O vacancy near the interface of SiO2 on strain-relaxed Si0.25Ge0.75(001), 0.4 Å into the Si0.25Ge0.75 from interface 2, at a site bonded to 2 Si by hybrid DFT (HSE06) (remark: one site in one model) -> net spin magnetic moment in charge state 0 0.00 μB, shortest Si-Si distance across the vacancy in charge state 0 2.45 Å
gaseous Cr(CO)4(OH2)⁻, doublet, anion of: aquatetracarbonylchromium by ωB97X-D3(BJ) -> q_Hirshfeld(Cr) 0.12 e, Hirshfeld q_min(CO ligand) -0.35 e, Hirshfeld charge of the most positive CO ligand -0.29 e, Hirshfeld charge on the aqua ligand 0.11 e, Hirshfeld spin population on the Cr atom 0.49, minimum Hirshfeld spin population on a single CO ligand 0.01
orthorhombic Al6Re (space group No. 63), stoichiometric crystal by r2SCAN + transition-state theory with r2SCAN vibrations (remark: this method missed its lab check on diffusion in compounds; a lower path may exist) -> activation energy for net-transport (not tracer) diffusion of Re along the a axis at 300 °C 3.93 eV, lg D of Re parallel to a at 100 °C, mass-transport diffusivity rather than tracer diffusivity, D in cm² s⁻¹ -51.5, lg D of Re parallel to a at 300 °C, mass-transport diffusivity rather than tracer diffusivity, D in cm² s⁻¹ -33.1, lg D of Re parallel to a at 400 °C, mass-transport diffusivity rather than tracer diffusivity, D in cm² s⁻¹ -27.9, frequency factor D0 for net Re transport along a (not the tracer value) 30 cm²/s, activation volume for net-transport (non-tracer) diffusion of Re along the a axis -0.99 atomic volumes
Ge(001)-(2×1):H surface, apart from the reacting sites, reaction BCl2* + H* → BCl* + HCl(g) (elimination from an adsorbed fragment; the group's Cl leaves with the other site's H, and its B atom bonds to that site) at the two atoms of one dimer (Ge-BCl2 and Ge-H), 2.56 nm² cell by transition-state theory on r2SCAN+rVV10 (remark: not checked against measurements) -> log10 of the rate coefficient for crossing the barrier, in s⁻¹, at 300 °C -7.0, log10 of the rate coefficient for crossing the barrier, in s⁻¹, at 400 °C -3.9, log10 of the rate coefficient for crossing the barrier, in s⁻¹, at 500 °C -1.7
Si(100)-(2×1), with one OH and one H on each dimer, and every OH on the same side of the row, N atom (in a molecule with no bond to the surface; bonded to H, N and C) of intact adsorbed benzotriazole, coverage 0.85 per nm² by HSE06 ΔSCF on r2SCAN+rVV10 geometries (remark: not checked against measurements; the surface is metastable, as it has a lower form; less sure, as electrons probably drifted into a level that the hole pulls down) -> core-level N 1s binding-energy shift (relative to N bonded to H, C and N in gaseous benzotriazole) -0.48 eV
HCOOH* dissociation to COOH* + H* at the (100) surface of iridium by rev-vdW-DF2 (remark: not checked against measurements) -> ΔEr (each adsorbed species calculated separately) -0.95 eV
bare (0001) β-Si3N4, Pt atom (bonded to 5 C, and to N of the surface) of intact adsorbed Pt(MeCp)Me3, coverage 0.67 per nm² by r2SCAN on r2SCAN+rVV10 geometries (remark: the surface is metastable, as it has a lower form; partly dissociated, with a bond stretched by over 18%; at best metastable, as a reacted form is lower) -> Bader charge on Pt in the ground state 0.59 e, Bader charge on Pt in the core-hole state, including the charge of the hole 0.55 e, adsorbate's uptake of Bader electrons in response to core ionisation (overstates the charge transfer) 0.31
aqueous conversion of [Ce(C2H3O2)2(OH)(H2O)3] (distorted dodecahedral, doublet, ligand bound by 4 carboxyl O) to [Ce(C2H3O2)2(OH)(H2O)3] (pentagonal bipyramidal, doublet, ligand bound by 3 carboxyl O), ligand, in any protonation state: acetate by ωB97M-V/SMD//B3LYP-D4 with no outer waters (remark: not checked against measurements) -> standard Gibbs free energy change at 25 °C 5.7 kJ/mol
amorphous In-Ga-Zn oxide (In:Ga:Zn = 3:2:1), O atom (bonded to 2 In and 1 Ga; 3.14 Å from the defect) at an O vacancy holding one H (charge +1; as H on metal; the missing O was bonded to 1 In, 2 Ga and 1 Zn; nearest metals Ga at 1.8 Å, In at 2.0 Å, Ga at 2.6 Å, Zn at 3.1 Å and Ga at 3.2 Å) by DFT (r2SCAN) (remark: such values missed their lab check; a learned potential made the glass) -> ¹⁷O quadrupole coupling constant (C_Q) 4.39 MHz, quadrupolar asymmetry 0.38
the reaction AlH3(N(CH3)3)* → AlH2(N(CH3)3)* + H* on Al/Ni-terminated NiAl(110) precovered with 3.0 Me-amd per nm², 1.64 nm² cell, Me-amd: N,N'-dimethylacetamidinate by harmonic transition-state theory on optB88-vdW//rev-vdW-DF2 (remark: the same calculation in rev-vdW-DF2 missed its lab check on clean surfaces' barriers; getting through the layer probably has a higher barrier; may be too fast, as any rise to the separated fragments isn't counted) -> log10(kf/s⁻¹) at 200 °C 5.9, log10(kf/s⁻¹) at 300 °C 6.6, log10(kf/s⁻¹) at 400 °C 7.0, base-10 logarithm of the reaction probability per incident gas molecule at 300 °C, if not blocked by the layer -4.7
gaseous P(NH2)(OtBu)2⁻, doublet, in loosely held pieces, anion of: aminobis(tert-butoxy)phosphine by ωB97X-D3(BJ) (remark: the ion is at best metastable) -> P–N interatomic distance 1.771 Å, shortest d(P–O) 1.518 Å
ligand-exchange pathway from WOF4 + GeH4 to WH(O)F3 + GeH3F in the gas phase by ωB97M-V//ωB97X-D3(BJ) -> ratio of the Eckart tunneling-corrected to the uncorrected rate constant for the highest TS at 100 °C 1.1, ratio of the Eckart tunneling-corrected to the uncorrected rate constant for the highest TS at 200 °C 1, ratio of the Eckart tunneling-corrected to the uncorrected rate constant for the highest TS at 300 °C 1, ratio of the Eckart tunneling-corrected to the uncorrected rate constant for the highest TS at 400 °C 1
amorphous mixed oxide of indium, gallium and zinc in the atomic proportions 10:1:1, In atom (bonded to 5 O; to 6 O without the defect; 3.87 Å from the defect) at interstitial H (charge -1; as H on metal; nearest metals In at 1.7 Å, Zn at 2.2 Å, Ga at 3.0 Å, In at 3.1 Å and In at 3.5 Å) by LAK on r2SCAN geometries (remark: such values missed their lab check, which had only other elements; a learned potential made the glass; usually not the lowest form at this charge; includes a lasting rearrangement of the glass; the sign means little, as η is near 1) -> nuclear quadrupole interaction constant C_Q(¹¹⁵In) -331 MHz
capacitor stack at 0 V (film: wurtzite Ga0.67Sc0.33N (0001), both electrodes: Ti-terminated TiB2 (0001)), 8 cation planes thick, ordered alloy with zigzag chains of the rarer cation, AlB2-type TiB2 strained to fit the film, single domain, at the interface that the polarization points toward by r2SCAN+rVV10 (remark: not checked against measurements; the electrode is strained by up to 5.3%; an interface reacted; the film reconstructed here) -> density of atomic contacts across the interface between film-side Sc and electrode-side Ti 10.6 per nm², shortest Sc(film)–Ti(electrode) distance 2.98 Å, average Sc(film)–Ti(electrode) contact distance 2.99 Å
Y substituting for Ni in amorphous Ni50Zr50, mean over sites by RPBE on r2SCAN geometries (remark: the same calculation in r2SCAN missed its lab check; a learned potential made the glass; only 1 site gave a value; sites were chosen for an easy hop of the host's atom) -> vacancy-hop activation energy relative to Ni self-diffusion (migration barrier difference minus binding energy) -0.55 eV
single Cr adatom supported on a WS2 monolayer sheet by rev-vdW-DF2 (remark: the same calculation in r2SCAN+rVV10 missed its lab check on metal adatoms; a closer site of lower spin may have been missed) -> adsorption energy relative to the free atom (negative = bound) -1.077 eV
amorphous In-Ga-Zn oxide (In:Ga:Zn = 4:1:1), In atom (bonded to 4 O; to 5 O without the defect; 2.27 Å from the defect) at an O vacancy with one H 4.2 Å away (charge -1; as H on metal; the missing O was bonded to 1 In and 2 Ga; the metals nearest to the vacant site are Zn at 1.7 Å, In at 1.8 Å, In at 2.3 Å, In at 2.4 Å and Ga at 3.5 Å) by DFT (r2SCAN) (remark: not checked against measurements; a learned potential made the glass; metals trap two of the electrons, and in HSE06 such forms are almost never as stable as charge +1; without the cell's charged background, about 0.2 eV higher per unit of positive charge; with the core hole its sign may differ) -> initial-state In 1s core-level shift (CLS) from the mean In binding energy in the defect-free film 0.88 eV, initial-state In 1s core-level binding energy shift relative to the same atom in the defect-free structure 0.37 eV
fluorinated monoclinic ZrO2(-111) surface at a F coverage of 18.0 nm⁻², reaction Zr(OCH3)2* + F* + CH3OH(g) → Zr(OCH3)3* + HF(g) at a top Zr atom (originally bonded to 6 F; already out on the surface, 6.4 Å from its lattice site), in a rebuilt form of the surface, 1.33 nm² cell by HSE06-D3(BJ)//r2SCAN+rVV10 (remark: not checked against measurements; includes a rearrangement of the surface; the surface has many rebuilt forms, and lower ones may exist; the surface is metastable, as it has a lower form) -> energy of reaction for ligand uptake 0.19 eV
aqueous conversion of [CuF4(H2O)2]⁻ (octahedral, triplet) to [CuF4(H2O)]⁻ (square pyramidal, singlet), balanced by liquid water by r2SCAN-D4/SMD//B3LYP-D4 with no outer waters (remark: not checked against measurements) -> standard Gibbs free energy change at 25 °C 0.9 kJ/mol
cubic V (space group No. 229), B_i, most stable site, B next to 6 V, B taken from α-rhombohedral B by PBEsol on rescaled r2SCAN geometries (remark: the same calculation in r2SCAN missed its lab check on heats of solution; run without spin, though r2SCAN would give the crystal moments) -> solution energy without ZPE correction 0.20 eV
germanium vacancy near the interface of HfO2/SiO2 on Si0.75Ge0.25(001) coherently strained to Si, 4.5 Å into the Si0.75Ge0.25 from interface 4, the lower (001) face of Si0.75Ge0.25 against SiO2, at a site bonded to 1 Ge + 3 Si, Fermi level at the VBM of Si0.75Ge0.25, against Ge by HISS (remark: one site in one model; not converged with the cell's size; not checked against measurements) -> formation energy, charge state +2 4.26 eV
hexagonal NbN (space group No. 187), F_i, under 1 bar of F2, if no compound forms by DFT (r2SCAN) (remark: not checked against measurements) -> log₁₀ solubility of F (F/host atomic ratio) at 100 °C -11.5, log₁₀ solubility of F (F/host atomic ratio) at 400 °C -8.6, log₁₀ solubility of F (F/host atomic ratio) at 800 °C -7.3
the reaction HCO* → CH* + O* on Si-terminated Mo5Si3(110) by RPBE//rev-vdW-DF2 (remark: not checked against measurements) -> ΔEr (each adsorbed species calculated separately) -1.41 eV
BN (space group F-43m), C on B's site next to Si on B's site, charge +1, spin 1/2, about Cs symmetry, nucleus: B with 4 N at 1.54 to 1.57 Å, 2.32 Å from the atom with the most spin, mean of 2 alike by PBEsol on HSE06 geometries (remark: this charge is never the stable one) -> ¹¹B Fermi contact term A_iso 18.2 MHz, ¹¹B anisotropic hyperfine constant b (A∥ = a + 2b) 1.30 MHz, ¹¹B nuclear quadrupole coupling eQV_zz/h 0.43 MHz, spin-up minus spin-down electron count in the atom's Voronoi cell 0.022 electrons
TiSi2(111) surface reaction Ti(CH3)Cl3* → Ti(CH2)Cl3* + H* (C54 structure, Si-terminated slab, 5.9 at./nm² of preadsorbed I), 1.36 nm² cell by harmonic transition-state theory on optB88-vdW//rev-vdW-DF2 (remark: the same calculation in rev-vdW-DF2 missed its lab check on clean surfaces' barriers; the layer has a lower arrangement that the search missed; the surface itself rearranges; may be too fast, as any rise to the separated fragments isn't counted) -> base-10 logarithm of the reaction probability per incident gas molecule at 300 °C, if not blocked by the layer -15.5
bixbyite In2O3 exposing an adsorbate-free (111) plane, surface O atom (bonded to N of the adsorbate; 1.7 Å above the adsorbate-free surface's top heavy atom) beside reacted NF3 (split into NO (with O from the slab, on O) and 3 × F (on In)), coverage 0.56 per nm² by PBEsol ΔSCF on r2SCAN+rVV10 geometries (remark: its lab check passed, but had no case like this; other products may be lower; less sure, as electrons probably drifted into a level that the hole pulls down) -> O 1s binding energy (referenced to the vacuum level of the adsorbate-free surface, calibrated to one measured line) 538.76 eV, O 1s chemical shift referenced to the substrate's own O 1s line 3.65 eV
gaseous GeCl3(hfac), name: trichloro(hexafluoroacetylacetonato)germane by binary-encounter-Bethe (BEB) theory on Hartree-Fock orbitals with an ωB97M-V threshold (remark: not checked against measurements) -> electron-impact ionisation rate coefficient for Maxwellian electrons at kT = 2 eV 1.7e-16 m³/s, electron-impact ionisation rate coefficient for Maxwellian electrons at kT = 3 eV 2e-15 m³/s, electron-impact ionisation rate coefficient for Maxwellian electrons at kT = 5 eV 1.8e-14 m³/s, electron-impact ionisation rate coefficient for Maxwellian electrons at kT = 10 eV 1.2e-13 m³/s
a free-standing (111) film of 6 cation layers cut from monoclinic (P21/c) Hf0.5Zr0.5O2, Hf and Zr in alternate planes, bare, doped with 2 Gd for Hf and 1 O vacancy per 49 Å² cell, dopants in the outermost cation layer by one-shot HSE06 on r2SCAN+rVV10 orbitals and geometries (remark: the same calculation in r2SCAN+rVV10 missed its lab check) -> ΔE_seg with respect to the film centre (negative favours segregation) -1.027 eV per Gd
rearranged form of amorphous HfO2 with F, then modified (added HF: 6.7 per nm²), recoil ejection of HfF5 from the surface, kick along the outward normal to the group HfF5 as a whole with ligands that it shared with its neighbours, which has 2 Hf-F and 3 F-Hf bonds to the surface and whose Hf lies 1.62 Å below the highest atom, 1.19 nm² cell at 0 K by RPBE on r2SCAN geometries (remark: not checked against measurements; a learned potential made the glass) -> energy to remove a neutral HfF5 fragment to infinity without any relaxation 9.93 eV
cubic TaC (space group No. 225), unsupported (111) film with a thickness of 1.16 nm, made, 9 atomic layers, both faces Ta-terminated by PBEsol on rescaled r2SCAN geometries -> density of states at the Fermi level 0.424 states/(eV atom)
gaseous TaCl3(OiPr)2, name: trichlorodiisopropoxotantalum by G0W0@ωB97X-D3(BJ)//ωB97X-D3(BJ) (remark: not checked against measurements) -> ionization energy of occupied level 25, counted from the highest, degenerate levels grouped 24.5 eV, ionization energy of occupied level 26, counted from the highest, degenerate levels grouped 24.7 eV, ionization energy of occupied level 27, counted from the highest, degenerate levels grouped 25.0 eV, ionization energy of occupied level 28, counted from the highest, degenerate levels grouped 31.1 eV
bare Mo(110) slab, surface Mo atom (bonded to 10 Mo, and to N of the adsorbate; 0.1 Å above the adsorbate-free surface's top heavy atom) beside intact adsorbed HNEt2, coverage 0.89 per nm² by r2SCAN+rVV10 -> shortest Mo–Mo bond length 2.71 Å, upper end of the Mo–Mo bond-length range 3.17 Å, Mo–N(ads) bond length 2.33 Å